DFT results

Calculations on LiIrGa₂ in No. 225 with PW91 yield a near-Fermi-level density of states (DOS, window half-width ≈ 0.2 eV) of 0.420 states/eV per atom and a ⟨v_F⟩ of 7.633 10⁵ m/s. Calculations on MnFeCo₂Ni₄ in No. 25 (uniaxial strain ε = +1% along [001]) with DFT-PBEsol yield a longest Co–neighbour distance in the first coordination sphere of 2.493 Å and an avg. transverse strain ε_T of -0.344 %. Calculations on lanthanum yttrium oxide in No. 156 (ε_biax = +2.25% in the (101̄0) plane) with GW (G0W0 from PBE) yield a calculated lowest direct bandgap of 6.077 eV. Calculations on WMoN₂ in No. 164 with DFT-PBE (remark: without LO-TO splitting) yield a highest optical phonon frequency at Γ of 598 1/cm.